WMoSe4 in P-6m2, P-6m2 order with 50% unlike pairs by Hartree-Fock (remark: doubtful: it includes the strain energy of another functional's geometry) => total energy minus that of the P-6m2 configuration in which 0% of pairs are unlike -3.512 meV per atom
Cs2PSbZn2 in Pmma, orthorhombic by r²SCAN => total energy minus that of the P-6m2 configuration in which 0% of pairs are unlike -39.21 meV per atom